DFT results

A Ga atom (bonded to 4 O; 2.46 Å from the defect) at interstitial H (charge +1; as a hydroxyl; nearest metals Zn at 2.3 Å, Ga at 2.5 Å, Zn at 2.6 Å, Ga at 2.7 Å and Zn at 3.4 Å) in InGaZnO4 (amorphous) was studied in HSE06 on r²SCAN geometries (remark: such values missed their lab check; a learned potential made the glass), where its C_Q (e²qQ/h) of ⁷¹Ga equals 12.0 MHz.
Within HISS + transition-state theory with a kT/h prefactor, an O vacancy near the interface of SiO2 on polar 4H-SiC surfaces (5.2 Å into the amorphous SiO2 from interface 1, the Si face, (0001), of 4H-SiC against SiO2, total charge 0, reaction: Si-Si + H2O → Si-OH + H-Si) (remark: one path at one site in one model; not checked against measurements) is found to have a log10 of the ZPE-corrected forward rate constant in s⁻¹ at 125 °C of -1.6, a log10 of the ZPE-corrected forward rate constant in s⁻¹ at 400 °C of 4.6, a log10 k_−1 (k_−1 in s⁻¹, reverse step, ZPE-corrected) at 125 °C of -31.2 and a log10 k_−1 (k_−1 in s⁻¹, reverse step, ZPE-corrected) at 400 °C of -12.9.
Within RPBE on r²SCAN geometries, a chromium-for-scandium substitution in Al3Sc (scandium trialuminide) in Pm-3m (chemical potentials bounded by the elemental phases or spontaneous vacancy formation, competing compounds not considered) (remark: not checked against measurements) is found to have a defect formation energy of dissolved Cr, Al-rich chemical potentials, bulk Cr reference of 0.19 eV and a defect formation energy of dissolved Cr, Sc-rich chemical potentials, bulk Cr reference of 1.94 eV.
CH3CH(CH3)CH3 adsorbate on the aluminum-terminated (001) face of θ-CuAl2 was studied in rev-vdW-DF2, where its carbon–carbon bond length in the adsorbate equals 1.53 Å.
a freestanding (211)-oriented antipolar Pbca ZrO2 thin film with a thickness of 5 cation layers (clean surfaces, biaxial strain ε = +1.5%, indices of the 10.1 × 5.3 × 5.1 Å bulk cell) was studied in one-shot HSE06 on r²SCAN+rVV10 orbitals and geometries (remark: not checked against measurements; the k-mesh can miss a band edge), where its ionisation potential averaged over the two faces equals 7.71 eV, its χ (mean of both faces) equals 2.54 eV and its calculated band-gap energy (counting any surface states) equals 5.2 eV.
gaseous GeOI (name: iodooxogermanium) was studied in ωB97M-V//ωB97X-D3(BJ) (remark: not checked against measurements; probably a little low, as the bonds to iodine come out too short), where its E(neutral) − E(anion) with both at the neutral equilibrium geometry equals 3.08 eV and its VDE (anion) equals 3.70 eV.
Within rev-vdW-DF2, the reaction CF3C(O)CC(O)CF2O* → CF3C(O)CC(O)CFO* + F* on Cu(111) (remark: not checked against measurements) is found to have a ΔE_rxn (species adsorbed separately) of -0.41 eV.
inward migration of H at the C54-TiSi2(111) surface with Si termination (axes a < b < c, the most weakly bound atom of an adsorbed layer of 10.3 H atoms/nm² (7 per cell), with the others left on the surface, from its most stable site up to 2.15 Å deep to that 2.15 to 4.3 Å deep) was studied in rev-vdW-DF2 (remark: not checked against measurements; the clean surface is partly reconstructed; the shallow and deep sites lie at nearly one depth; the layer reconstructs the surface, and other reconstructions may be lower), where its overall activation barrier Ea (not ZPE-corrected) equals 0.05 eV, its ZPE correction to Ea equals -0.02 eV and its frequency factor at 300 °C equals 8.9e+12 s⁻¹.
MoF6* → MoF5* + F* on Mo(110) already carrying 5.3 × 10¹⁴ H adatoms/cm² (supercell area of 1.12 nm²) was studied in RPBE//rev-vdW-DF2 (remark: DFT didn't follow the whole path; the saddle is mainly another motion than the bond's breaking; the clean surface's value is doubtful; further bonds break past the saddle; it binds differently on the clean surface), where its ΔΔE_TS (covered − clean, each vs. gas phase) equals 0.37 eV.
Within binary-encounter-Bethe (BEB) theory on Hartree-Fock orbitals with an ωB97M-V threshold, gaseous Rh(MeCp)(C4H6) (name: (butadiene)(methylcyclopentadienyl)rhodium) (remark: not checked against measurements; Hartree-Fock's electronic state may differ from DFT's) is found to have a total electron-impact ionization cross section Q_ion(50 eV) of 26.7 Å², a total electron-impact ionization cross section Q_ion(70 eV) of 28.2 Å², a total electron-impact ionization cross section Q_ion(100 eV) of 27.6 Å², a total electron-impact ionization cross section Q_ion(200 eV) of 22.1 Å², a total electron-impact ionization cross section Q_ion(500 eV) of 13.0 Å² and a total electron-impact ionization cross section Q_ion(1000 eV) of 7.93 Å².
an isolated pair of neutral Y and I atoms (lowest electronic state found, classical scattering by the repulsive part of the potential, by centre-of-mass energy) was studied in scalar-relativistic r²SCAN (remark: not checked against measurements), where its MTCS at 100 eV equals 5.88 Å², its MTCS at 300 eV equals 3.56 Å², its MTCS at 1000 eV equals 1.90 Å² and its MTCS at 3000 eV equals 1.01 Å².
Within ωB97M-V//ωB97X-D3(BJ), gaseous Rh(C2H4)Cp is found to have a singlet–triplet gap (ET − ES) of 27.5 kJ mol⁻¹.
Within DFT-HSE06, a substitutional magnesium dopant in cubic diamond (carbon) (global-minimum configuration found for each charge state) is found to have a ΔV_rel (q = -1, EF = EV) of 10.8 Å³, a relaxation volume in charge state -1 with the Fermi level at the conduction band minimum of 10.0 Å³, a strain derivative of the defect formation energy, dE_f/dε, for biaxial tension in the (001) plane, q = -1, EF at the VBM of -559 meV/%, a rate of change of the formation energy with uniaxial-stress tensile strain along [110], q = -1, Fermi energy at the valence band edge, lowest value over orientations of -305 meV/% and a strain coefficient of the formation energy (tension positive) for uniaxial loading along [110] with free lateral relaxation, most positive over orientations, charge -1, Fermi level at EV of -249 meV/%.
An O atom (neighbours Zn at 2.00 Å (which has 4 O), In at 2.08 Å (5 O), Zn at 2.10 Å (4 O), In at 2.13 Å (6 O); 3.52 Å from the defect) at interstitial H (charge -1; as H on metal; nearest metals Zn at 1.7 Å, In at 2.0 Å, In at 2.6 Å, Zn at 3.0 Å and Ga at 3.1 Å) in amorphous phase of In-Ga-Zn-O with 5:1:6 cation stoichiometry was studied in HSE06 on r²SCAN geometries (remark: such values missed their lab check; a learned potential made the glass; usually not the lowest form at this charge), where its C_Q(¹⁷O) equals 3.45 MHz and its quadrupole asymmetry parameter η equals 0.48.
Within PBE0-D3(BJ), the gas-phase reaction MoI5 → MoI4 + I is found to have a length of the Mo-I bond to the dissociating ligand before dissociation of 2.642 Å, a Σ(Wiberg-Mayer bond orders) to the leaving ligand of 0.98, a relaxed force constant (1/compliance constant) of the scissile bond of 131 N/m, a total Bader charge of the departing ligand in the reactant complex of -0.28 e and a De to unrelaxed fragments of 178 kJ mol⁻¹.
TiO2 (anatase, 8 f.u. cell, 4 Si in place of Ti) (space group P2221, single quasi-random configuration, relaxed stress-free cell, referred to ideal anatase axes with a ≤ b) was studied in DFT-PBEsol (remark: the same calculation in PBEsol on the r2SCAN+rVV10 structure missed its lab check), where its optical relative permittivity parallel to a equals 5.01, its ε∞ along b equals 5.01 and its optical-frequency dielectric constant for E ∥ c equals 4.94.
Within harmonic transition-state theory on r²SCAN+rVV10//rev-vdW-DF2, *CHCCHCCCH → *CHCCCHCC + *H over Ru(10-11) (remark: the same calculation in rev-vdW-DF2 missed its lab check on barriers) is found to have a base-10 logarithm of the forward reaction rate constant in s⁻¹ at 200 °C of 6.6, a base-10 logarithm of the forward reaction rate constant in s⁻¹ at 300 °C of 7.8, a base-10 logarithm of the forward reaction rate constant in s⁻¹ at 400 °C of 8.7 and a log10 of the backward rate constant in site⁻¹ s⁻¹ at 300 °C and unit coverages of 5.2.
Within r²SCAN+rVV10, a 3-atom Ir cluster on bare Si0.5Ge0.5(100), with buckled dimers (p(2×2)) (putative ground state, reactive adsorption included) (remark: an atom lies within the surface; it reacts with the surface, and a lower structure may well be missing) is found to have a shortest intracluster Ir–Ir distance of 3.00 Å, a min. distance to a surface silicon atom of 2.22 Å, a sum of the Hirshfeld spin moments of the cluster atoms of 0.2 Bohr magnetons and an E_adh, frozen free-cluster reference (positive = bound) of 18.43 eV.
The reaction O-[C5H13O2Si]* + MoOCl4 → O-MoCl4(O[C5H13O2Si])* at a full inhibitor layer of trimethoxy(propyl)silane (bound by Si(nPr)(OMe)3 + H* → SiC5H13O2* + CH4O; 2.8 per nm²), less one molecule per cell, on amorphous SiO2 surface bearing 4.1 OH groups per nm² (surface cell area 1.45 nm²) was studied in r²SCAN+rVV10 (remark: an unconfirmed saddle; one patch of a glass that a learned potential made; the slab has a lower form), where its shorter of the two Si-O distances involved in the reaction at the transition state equals 1.87 Å, its d_long(Si-O) of the reacting pairs at the TS equals 2.08 Å and its dTS(Mo–O), reacting atoms equals 2.43 Å.
A surface Al atom (bonded to 3 N, and to C of the adsorbate; level with the adsorbate-free surface's top heavy atom; one of 2 alike) beside intact adsorbed RuCp2 on bare (10-10) face of AlN (1.08 nm⁻² coverage) was studied in HSE06 ΔSCF on r²SCAN+rVV10 geometries (remark: its lab check passed, but had no case like this; partly dissociated, with a bond stretched by over 18%), where its Al 2p3/2 relative binding energy (substrate line set to zero) equals 0.44 eV.
Within scalar-relativistic MP2, an isolated neutral He–Ru atom pair (lowest state found, referenced to the free atoms) (remark: not checked against measurements) is found to have an E_int at R = 1.4 Å of 2.193 eV, an E_int at R = 1.5 Å of 1.511 eV, an E_int at R = 1.6 Å of 1.118 eV, an E_int at R = 1.8 Å of 0.763 eV, an E_int at R = 2 Å of 0.507 eV and an E_int at R = 2.2 Å of 0.324 eV.
C on O's site next to a vacancy of O in HfZrO4 in Pc (polar orthorhombic phase, Hf and Zr in alternate (001) planes, charge +1, spin 1/2, on the O site with 2 Hf and 2 Zr at a mean 2.19 Å and the O site with 2 Hf and 2 Zr at a mean 2.19 Å, about C1 symmetry, nucleus: O with 2 Hf at 2.03 to 2.21 Å and 1 Zr at 2.11 Å, 2.53 Å from the atom with the most spin) was studied in DD-PBE0 on HSE06 geometries (remark: this charge is never the stable one), where its Fermi contact hyperfine coupling a_iso of ¹⁷O equals -37.2 MHz, its axial component of the ¹⁷O hyperfine tensor, (A∥ − A_iso)/2 equals -12.0 MHz, its quadrupolar coupling constant χ of oxygen-17 equals 1.87 MHz and its spin density integrated over the atom's Voronoi cell equals 0.077 electrons.
The reaction P-O + H2O → P-OH + H-O of one molecule with one P-O bond in PSG with a 1:8 P:Si atomic ratio (modeled as Si32P4O74) (one typical site, d(P–O) = 1.57 Å, ∠P–O–Si = 132°, attacked P coordination 4 O, leaving O coordination 1 P + 1 Si) was studied in r²SCAN+rVV10 (remark: not checked against measurements; the glass is a bond-switching model), where its energy of the pre-reaction complex relative to the gas-phase molecule and the bare glass equals -0.68 eV.
Interstitial H in bixbyite In2O3 in Ia-3 was studied in r²SCAN with HSE06 band edges + a hydrogenic model with r²SCAN's band mass (remark: a lower state may be missing; the host's gap may be too narrow), where its E(1+/0) - E_VBM equals 2.58 eV and its E_CBM - E(1+/0) equals 0.03 eV.
A Zn atom (bonded to 4 O; 3.44 Å from the defect) at interstitial H (charge -1; as H on metal; nearest metals Ga at 1.5 Å, Zn at 2.2 Å, Zn at 2.3 Å, Zn at 2.9 Å and Zn at 3.4 Å) in amorphous GaZnO_x (Ga/Zn = 1/2) was studied in LAK on r²SCAN geometries (remark: such values missed their lab check; a learned potential made the glass; usually not the lowest form at this charge), where its ⁶⁷Zn NQCC (C_Q) equals 40.7 MHz.
The hydrogen–phosphorus complex (H_i–P_C) in 4H-carborundum (global-minimum configuration found for each charge state) was studied in DFT-HSE06 (remark: the pair may not be bound; not checked against measurements), where its E_f(strained) − E_f(unstrained) for q = +2 at EF = E_VBM, hydrostatic ΔV/V0 = -1.5% equals 311 meV, its E_form(ε_biax = -2%) − E_form(ε_biax = 0), (001) plane, q = +2, EF = EV equals 876 meV, its E_form(ε_biax = +2%) − E_form(ε_biax = 0), (001) plane, q = +2, EF = EV equals -493 meV, its E_form(ε = -1%) − E_form(ε = 0), uniaxial σ ∥ [100], q = +2, EF = EV, lowest-energy orientation equals 263 meV and its E_form(ε = +1%) − E_form(ε = 0), uniaxial σ ∥ [100], q = +2, EF = EV, lowest-energy orientation equals -75 meV.
the reaction (CH3)3CN* → CH3C(CH2)(CH3)N* + H* on Mo/Si-terminated tetragonal MoSi2(110) was studied in RPBE//rev-vdW-DF2 (remark: not checked against measurements), where its ΔE_rxn (species adsorbed separately) equals 0.68 eV.
Within r²SCAN ΔSCF on r²SCAN+rVV10 geometries, an N atom (in C6H18HfN3; bonded to 2 C and Hf, and to Ti of the surface; one of 2 alike) of the adsorbed product of the step Hf(NMe2)4 → Hf(NMe2)3* + NMe2* on bare (100) face of TiN (0.86 nm⁻² coverage) (remark: its lab check passed, but had no case like this; the program warned about the relaxation's electronic state; the product may have lower forms; the hole is probably overscreened in this small cell) is found to have an EB(N 1s) (EF = 0, calibrated to one experimental line) of 399.35 eV, a N 1s relative binding energy (substrate line set to zero) of 2.13 eV and a final-state contribution to the N 1s core-level shift relative to the substrate peak of 1.19 eV.
the gas-phase reaction Al(CH3CH(CH3)O)Cl2 → Al(CH3)Cl2 + CH3CHO was studied in PBE0-D3(BJ) (remark: not checked against measurements), where its 298 K enthalpy of reaction equals 159.0 kJ mol⁻¹ and its ΔrS(298 K, 1 bar) equals 187 J/(mol K).
A Ga atom (bonded to 5 O; to 4 O without the defect; 3.42 Å from the defect) at an O vacancy (charge 0; the missing O was bonded to 3 Ga; nearest metals Ga at 1.2 Å, Ga at 1.9 Å, Ga at 2.5 Å, Ga at 3.3 Å and Ga at 3.4 Å) in Ga2O3 (amorphous) was studied in LAK on r²SCAN geometries (remark: such values missed their lab check; a learned potential made the glass; includes a lasting rearrangement of the glass), where its C_Q (e²qQ/h) of ⁷¹Ga equals -25.3 MHz.
a free-standing (001) slab of polar orthorhombic (Pca21) HfO2 with 6 cation layers (polar direction c, 1×2 lateral cell, positive face capped with 2 OH⁻ and negative face with 2 H⁺, 1 Be atoms on the Hf sublattice and 1 vacant O site per 52 Å² cell, dopants confined to the outermost cation layer of the positive-polarity face) was studied in one-shot HSE06 on r²SCAN+rVV10 orbitals and geometries (remark: not checked against measurements; includes a lasting rearrangement of the host; sensitive to the arrangement of H; the k-mesh can miss a band edge), where its ionization energy at the positive polar face equals 7.62 eV, its VBM depth below the vacuum level of the negative polar face equals 6.32 eV, its electron affinity χ of the positively poled surface equals 2.62 eV, its EA of the negatively polarized surface equals 1.32 eV and its calculated band-gap energy (counting any surface states) equals 5.0 eV.
the gas-phase reaction Al(CH2CHCH2)(CH3)2 → Al(CH3)2 + CH2CHCH2 was studied in a collision-limit estimate on ωB97M-V//PBE0-D3(BJ) with Lindemann falloff (remark: not checked against measurements), where its common logarithm of an upper bound to k in s⁻¹ at 300 °C, N2 bath gas at 100 Pa equals -8.3.